r2SCAN+rVV10 run on Cl4Cs2Pt in P4/mmm, tetragonal finished: calculated lowest direct bandgap including spin-orbit interaction = 2.05 eV
r2SCAN+rVV10 run on Cl5GeSrTl in C2/c, monoclinic finished: calculated lowest direct bandgap including spin-orbit interaction = 3.68 eV
r2SCAN run on NaTlW2O8 in P2/c finished: calculated lowest direct bandgap including spin-orbit interaction = 2.94 eV
r2SCAN+rVV10 run on C7H9Cl4Hg2NO in P-1, triclinic finished: calculated lowest direct bandgap including spin-orbit interaction = 3.29 eV
r2SCAN+rVV10 run on Ba4Bi4Ti in P-43n, cubic finished: calculated lowest direct bandgap including spin-orbit interaction = 0.72 eV
r2SCAN run on CeZrN2Te in P21/m finished: calculated lowest direct bandgap including spin-orbit interaction = 0.48 eV
r2SCAN+rVV10 run on Ca4PbBiF in Cmcm finished: calculated lowest direct bandgap including spin-orbit interaction = 0.35 eV
r2SCAN run on CaHfO8P2 in Pnma, orthorhombic finished: calculated lowest direct bandgap including spin-orbit interaction = 5.87 eV
r2SCAN run on N4Na2TiU in P2/m, monoclinic finished: calculated lowest direct bandgap including spin-orbit interaction = 1.03 eV
r2SCAN+rVV10 run on AuCl6Rb3 in P2_1/c, monoclinic finished: calculated lowest direct bandgap including spin-orbit interaction = 1.89 eV
r2SCAN+rVV10 run on HIO2Pb2 in C2/m, monoclinic finished: calculated lowest direct bandgap including spin-orbit interaction = 1.99 eV
r2SCAN+rVV10 run on AuP5Sr8 in I-4, tetragonal finished: calculated lowest direct bandgap including spin-orbit interaction = 1.18 eV
r2SCAN run on Hg3Na2S4 in Pbca, orthorhombic finished: calculated lowest direct bandgap including spin-orbit interaction = 1.69 eV
r2SCAN+rVV10 run on K3S8SnY3 in R-3m, rhombohedral finished: calculated lowest direct bandgap including spin-orbit interaction = 1.05 eV
r2SCAN+rVV10 run on Cl6K2NaTl in P2_1/c, monoclinic finished: calculated lowest direct bandgap including spin-orbit interaction = 2.91 eV
r2SCAN+rVV10 run on K3PaSn2Te6 in C2/m, monoclinic finished: calculated lowest direct bandgap including spin-orbit interaction = 0.82 eV